With DFT (LDA), we obtain for tetragonal Hf₈FeCoZn₂ (space group I4/mmm, tetragonal) (remark: doubtful: it includes the strain energy of another functional's geometry) a formation energy of -0.22 eV per atom.